[r2SCAN+rVV10] bare (-111) surface of monoclinic HfO2, surface Hf atom (bonded to 6 O, and to O of the adsorbate; 0.8 Å below the adsorbate-free surface's top heavy atom) beside intact adsorbed Si(OEt)4, adsorbate coverage of 0.76 per nm²: minimum Hf–O bond length = 2.00 Å, longest Hf–O bond length = 2.31 Å, Hf–O(ads) bond length = 2.23 Å